crystal & case & theory & WBI of the Zr–N bond to the leaving group & intrinsic atomic orbital (IAO) charge on the Zr center [e] & IAO charge q(N) of the leaving atom [e] & Wiberg index of the developing Zr···O bond \\
\hline
first transition state in the aqueous cleavage of the Zr-N bond of ZrF3-NH2 (a cluster model of the oxidised surface of a nitride of Zr) by H2O2 (keeping its O-O bond) & 3 further explicit waters, etchant at 1 mol/L, a path on which the metal first binds the new group; at this point: Zr-O forms & ωB97M-V/SMD//B3LYP-D4 & 0.33 & 1.84 & -0.80 & 0.09 \\